Calculated properties

1. SiH2(NMe2)2 adsorbed on bare TiN(100), coverage 0.86 per nm², intact: r2SCAN+rVV10 shortest bond from adsorbate N to surface Ti 2.45 Å, shortest bond from adsorbate H to surface Ti 2.03 Å, shortest bond from adsorbate Si to surface N 1.75 Å, largest change in Si-H bond length on adsorption 0.106 Å, largest change in Si-N bond length on adsorption 0.103 Å, largest change in C-N bond length on adsorption 0.021 Å
2. NH-adsorbed hydroxylated anatase TiO₂ (001) surface, 4.7 terminal OH groups/nm², coverage 0.78 per nm², intact: r2SCAN+rVV10 (remark: the real surface's reconstruction is left out; at best metastable, as a reacted form is lower in r2SCAN+rVV10) shortest bond from adsorbate N to surface Ti 1.98 Å, shortest bond from adsorbate N to surface O 1.45 Å, shortest hydrogen bond (O-H···N, from the surface's H to the acceptor) 1.49 Å, largest change in N-H bond length on adsorption -0.021 Å